Calculated properties

r2SCAN+rVV10 run on Cs3YBi2S6 in C2/m finished: principal component of the electric field gradient at the yttrium site = 2.67 ×10²¹ V/m², EFG asymmetry parameter η at the Y site = 0.07, principal component of the electric field gradient at the bismuth site = -0.80 ×10²¹ V/m², EFG asymmetry parameter η at the Bi site = 0.13, Bi quadrupolar coupling magnitude = 8.20 MHz, max. NQR freq. (Bi) = 1.36 MHz
r2SCAN run on ordered Hf₀.₅Ti₀.₅O₂ in P2₁2₁2, no. 18 finished: principal component of the electric field gradient at the hafnium site = 10.3 ×10²¹ V/m², EFG asymmetry parameter η at the Hf site = 0.93, Hf quadrupolar coupling magnitude = 840 MHz, max. NQR freq. (Hf) = 163 MHz, principal component of the electric field gradient at the titanium site = -4.21 ×10²¹ V/m², EFG asymmetry parameter η at the Ti site = 0.05
r2SCAN+U run on Ac₂NiO₄ in I4/mmm, no. 139 finished: principal component of the electric field gradient at the nickel site = 10.6 ×10²¹ V/m², EFG asymmetry parameter η at the Ni site = 0.00, Ni quadrupolar coupling magnitude = 41.4 MHz, max. NQR freq. (Ni) = 20.7 MHz, principal component of the electric field gradient at the actinium site = -25.1 ×10²¹ V/m², EFG asymmetry parameter η at the Ac site = 0.00
r2SCAN run on AgSbSeS in P4/mmm, no. 123 finished: principal component of the electric field gradient at the selenium site = 20.4 ×10²¹ V/m², EFG asymmetry parameter η at the Se site = 0.00, principal component of the electric field gradient at the sulfur site = -11.3 ×10²¹ V/m², EFG asymmetry parameter η at the S site = 0.00, S quadrupolar coupling magnitude = 19.0 MHz, max. NQR freq. (S) = 9.51 MHz
r2SCAN+rVV10 run on CoTeI in Pmmn, no. 59 finished: principal component of the electric field gradient at the cobalt site = -2.90 ×10²¹ V/m², EFG asymmetry parameter η at the Co site = 0.65, Co quadrupolar coupling magnitude = 29.4 MHz, max. NQR freq. (Co) = 6.03 MHz, principal component of the electric field gradient at the tellurium site = -16.7 ×10²¹ V/m², EFG asymmetry parameter η at the Te site = 0.95
r2SCAN run on GaZrSbO₆ in P4₂nm, no. 102 finished: principal component of the electric field gradient at the gallium site = 1.63 ×10²¹ V/m², EFG asymmetry parameter η at the Ga site = 0.95, Ga quadrupolar coupling magnitude = 6.73 MHz, max. NQR freq. (Ga) = 3.84 MHz, principal component of the electric field gradient at the zirconium site = 7.82 ×10²¹ V/m², EFG asymmetry parameter η at the Zr site = 0.30
r2SCAN run on Sc₂ZnIn₃ in Fmmm, no. 69 finished: principal component of the electric field gradient at the zinc site = 3.41 ×10²¹ V/m², EFG asymmetry parameter η at the Zn site = 0.02, Zn quadrupolar coupling magnitude = 10.1 MHz, max. NQR freq. (Zn) = 3.02 MHz
r2SCAN run on Ta₆RhAu in Pm-3, no. 200 finished: principal component of the electric field gradient at the tantalum site = 13.9 ×10²¹ V/m², EFG asymmetry parameter η at the Ta site = 0.87, Ta quadrupolar coupling magnitude = 1066 MHz, max. NQR freq. (Ta) = 210 MHz, principal component of the electric field gradient at the rhodium site = 0.00 ×10²¹ V/m², principal component of the electric field gradient at the gold site = 0.00 ×10²¹ V/m²
r2SCAN run on LiBS3 in Pnma finished: principal component of the electric field gradient at the lithium site = 0.17 ×10²¹ V/m², EFG asymmetry parameter η at the Li site = 0.11, Li quadrupolar coupling magnitude = 0.164 MHz, max. NQR freq. (Li) = 0.082 MHz, principal component of the electric field gradient at the boron site = -0.193 ×10²¹ V/m², EFG asymmetry parameter η at the B site = 0.13
r2SCAN+rVV10 run on Cs3HF2 in I4/mmm finished: principal component of the electric field gradient at the hydrogen site = -0.01 ×10²¹ V/m², EFG asymmetry parameter η at the H site = 0.00, H quadrupolar coupling magnitude = 0.0007 MHz, max. NQR freq. (H) = 0.0005 MHz, principal component of the electric field gradient at the fluorine site = -0.152 ×10²¹ V/m², EFG asymmetry parameter η at the F site = 0.00
r2SCAN run on RbLu(SeO₃)₂ in P6₃mc, no. 186 finished: principal component of the electric field gradient at the rubidium site = 2.40 ×10²¹ V/m², EFG asymmetry parameter η at the Rb site = 0.00, Rb quadrupolar coupling magnitude = 7.76 MHz, max. NQR freq. (Rb) = 3.88 MHz, principal component of the electric field gradient at the lutetium site = 8.43 ×10²¹ V/m², EFG asymmetry parameter η at the Lu site = 0.00
r2SCAN+U+rVV10 run on Cs₂WI₂Cl₄ in I4/mmm, no. 139 finished: principal component of the electric field gradient at the cesium site = 4.19 ×10²¹ V/m², EFG asymmetry parameter η at the Cs site = 0.00, Cs quadrupolar coupling magnitude = 0.348 MHz, max. NQR freq. (Cs) = 0.075 MHz, principal component of the electric field gradient at the tungsten site = -19.2 ×10²¹ V/m², EFG asymmetry parameter η at the W site = 0.00
r2SCAN+U run on K₄U₃Si₄O₁₇ in C2/m, no. 12 finished: principal component of the electric field gradient at the silicon site = 1.92 ×10²¹ V/m², EFG asymmetry parameter η at the Si site = 0.60
r2SCAN run on YPd₄Zn₃ in R-3m, no. 166 finished: principal component of the electric field gradient at the yttrium site = -3.82 ×10²¹ V/m², EFG asymmetry parameter η at the Y site = 0.00
r2SCAN+U run on FeTaO4 in Pbcn finished: principal component of the electric field gradient at the iron site = -3.17 ×10²¹ V/m², EFG asymmetry parameter η at the Fe site = 0.98, principal component of the electric field gradient at the tantalum site = 21.2 ×10²¹ V/m², EFG asymmetry parameter η at the Ta site = 0.74, Ta quadrupolar coupling magnitude = 1626 MHz, max. NQR freq. (Ta) = 328 MHz
r2SCAN run on ordered SrMg₀.₅Zn₀.₅Cu in Ibam, no. 72 finished: principal component of the electric field gradient at the strontium site = 1.90 ×10²¹ V/m², EFG asymmetry parameter η at the Sr site = 0.77, Sr quadrupolar coupling magnitude = 14.0 MHz, max. NQR freq. (Sr) = 2.21 MHz, principal component of the electric field gradient at the magnesium site = 0.64 ×10²¹ V/m², EFG asymmetry parameter η at the Mg site = 0.29
r2SCAN+rVV10 run on CrH2C4PO4 in Cmce finished: principal component of the electric field gradient at the chromium site = -7.22 ×10²¹ V/m², EFG asymmetry parameter η at the Cr site = 0.54, Cr quadrupolar coupling magnitude = 26.2 MHz, max. NQR freq. (Cr) = 13.7 MHz, principal component of the electric field gradient at the phosphorus site = -4.58 ×10²¹ V/m², EFG asymmetry parameter η at the P site = 0.36
r2SCAN+U run on La₂FeSnO₆ in R-3, no. 148 finished: principal component of the electric field gradient at the tin site = 2.03 ×10²¹ V/m², EFG asymmetry parameter η at the Sn site = 0.03, principal component of the electric field gradient at the oxygen site = 4.99 ×10²¹ V/m², EFG asymmetry parameter η at the O site = 0.32, O quadrupolar coupling magnitude = 3.09 MHz, max. NQR freq. (O) = 0.908 MHz
r2SCAN run on SrIr2Ga2 in Fddd finished: principal component of the electric field gradient at the strontium site = -7.06 ×10²¹ V/m², EFG asymmetry parameter η at the Sr site = 0.72, Sr quadrupolar coupling magnitude = 52.1 MHz, max. NQR freq. (Sr) = 8.31 MHz, principal component of the electric field gradient at the gallium site = 14.4 ×10²¹ V/m², EFG asymmetry parameter η at the Ga site = 0.73
r2SCAN run on FeGa₂Se₄ in P-42m, no. 111 finished: principal component of the electric field gradient at the iron site = 13.7 ×10²¹ V/m², EFG asymmetry parameter η at the Fe site = 0.04, principal component of the electric field gradient at the gallium site = 0.143 ×10²¹ V/m², EFG asymmetry parameter η at the Ga site = 0.77, Ga quadrupolar coupling magnitude = 0.591 MHz, max. NQR freq. (Ga) = 0.324 MHz
r2SCAN run on ScTiN₂ in R-3m, no. 166 finished: principal component of the electric field gradient at the scandium site = -0.32 ×10²¹ V/m², EFG asymmetry parameter η at the Sc site = 0.00, Sc quadrupolar coupling magnitude = 1.72 MHz, max. NQR freq. (Sc) = 0.368 MHz, principal component of the electric field gradient at the titanium site = -0.55 ×10²¹ V/m², EFG asymmetry parameter η at the Ti site = 0.00
r2SCAN+rVV10 run on CsK₂AlAs₂ in Ibam, no. 72 finished: principal component of the electric field gradient at the arsenic site = -8.70 ×10²¹ V/m², EFG asymmetry parameter η at the As site = 0.54, As quadrupolar coupling magnitude = 65.4 MHz, max. NQR freq. (As) = 34.3 MHz
r2SCAN run on Ba₂Au₂Sn in C2/c, no. 15 finished: principal component of the electric field gradient at the barium site = 7.24 ×10²¹ V/m², EFG asymmetry parameter η at the Ba site = 0.50, Ba quadrupolar coupling magnitude = 41.3 MHz, max. NQR freq. (Ba) = 21.5 MHz, principal component of the electric field gradient at the tin site = 12.2 ×10²¹ V/m², EFG asymmetry parameter η at the Sn site = 0.29
r2SCAN+rVV10 run on Cs₂YCuI₆ in C2/m, no. 12 finished: principal component of the electric field gradient at the copper site = -4.53 ×10²¹ V/m², EFG asymmetry parameter η at the Cu site = 0.46, Cu quadrupolar coupling magnitude = 24.1 MHz, max. NQR freq. (Cu) = 12.5 MHz
r2SCAN run on EuAlB₃O₇ in Cmme, no. 67 finished: principal component of the electric field gradient at the europium site = 21.2 ×10²¹ V/m², EFG asymmetry parameter η at the Eu site = 0.54, Eu quadrupolar coupling magnitude = 462 MHz, max. NQR freq. (Eu) = 132 MHz, principal component of the electric field gradient at the aluminum site = -4.13 ×10²¹ V/m², EFG asymmetry parameter η at the Al site = 0.44
r2SCAN+rVV10 run on Bi₃InS₆ in P2₁/m, no. 11 finished: principal component of the electric field gradient at the indium site = -11.3 ×10²¹ V/m², EFG asymmetry parameter η at the In site = 0.24, In quadrupolar coupling magnitude = 211 MHz, max. NQR freq. (In) = 35.0 MHz
r2SCAN+U+rVV10 run on Tl₂CuCl₂F₂ in Cmce, no. 64 finished: principal component of the electric field gradient at the chlorine site = 9.69 ×10²¹ V/m², EFG asymmetry parameter η at the Cl site = 0.19, Cl quadrupolar coupling magnitude = 19.2 MHz, max. NQR freq. (Cl) = 9.63 MHz, principal component of the electric field gradient at the fluorine site = 9.97 ×10²¹ V/m², EFG asymmetry parameter η at the F site = 0.33
r2SCAN run on La2Pt3AuZn4 in P-4m2 finished: principal component of the electric field gradient at the lanthanum site = 2.89 ×10²¹ V/m², EFG asymmetry parameter η at the La site = 0.54, La quadrupolar coupling magnitude = 14.4 MHz, max. NQR freq. (La) = 2.99 MHz
r2SCAN run on Ta₂Al₃ in C2/m, no. 12 finished: principal component of the electric field gradient at the tantalum site = -24.1 ×10²¹ V/m², EFG asymmetry parameter η at the Ta site = 0.21, Ta quadrupolar coupling magnitude = 1851 MHz, max. NQR freq. (Ta) = 395 MHz
r2SCAN+rVV10 run on Cs₂U₂ZrSe₆ in C2/m, no. 12 finished: principal component of the electric field gradient at the cesium site = -11.6 ×10²¹ V/m², EFG asymmetry parameter η at the Cs site = 0.11, Cs quadrupolar coupling magnitude = 0.959 MHz, max. NQR freq. (Cs) = 0.205 MHz, principal component of the electric field gradient at the zirconium site = -0.85 ×10²¹ V/m², EFG asymmetry parameter η at the Zr site = 0.58
r2SCAN run on Hf4RhAl in I422 finished: principal component of the electric field gradient at the aluminum site = 1.45 ×10²¹ V/m², EFG asymmetry parameter η at the Al site = 0.00, Al quadrupolar coupling magnitude = 5.16 MHz, max. NQR freq. (Al) = 1.55 MHz
r2SCAN+rVV10 run on Cs₅SbO in Immm, no. 71 finished: principal component of the electric field gradient at the antimony site = 9.24 ×10²¹ V/m², EFG asymmetry parameter η at the Sb site = 0.40, Sb quadrupolar coupling magnitude = 121 MHz, max. NQR freq. (Sb) = 35.4 MHz, principal component of the electric field gradient at the oxygen site = 1.82 ×10²¹ V/m², EFG asymmetry parameter η at the O site = 0.21